Computed values

ωB97X-D3(BJ) run on gaseous PbF3, name: lead trifluoride finished: central atom–ligand distance d(Pb–F) = 2.023 angstrom, θ_min(F–Pb–F) = 107 °, maximum bond angle θ(F-Pb-F) = 108 °
ωB97X-D3(BJ) run on gaseous PbF4⁻, doublet, anion of: lead tetrafluoride finished: central atom–ligand distance d(Pb–F) = 2.116 angstrom, θ_min(F–Pb–F) = 109 °, maximum bond angle θ(F-Pb-F) = 110 °
ωB97X-D3(BJ) run on gaseous PbF2⁻, doublet, anion of: lead difluoride finished: central atom–ligand distance d(Pb–F) = 2.141 angstrom, F-Pb-F bond angle = 97 °